Simulation summary

Calculations on a 2D sheet of trigonal PtS2 (P-3m1) (3 monolayers) with LDA yield an electron effective mass m* of 0.36 m_e.

Calculations on In2AlGaO6 (R3) with PBEsol yield a K_0 of 195 GPa.

With PBEsol, we obtain for HfZr3 (P-6m2) a N(E) within ~0.4 eV of E_F of 1.037 states/eV per atom.

With PBEsol, we obtain for a 2D sheet of Nb3SnSe2S6 a calculated E_g of 0.0 eV.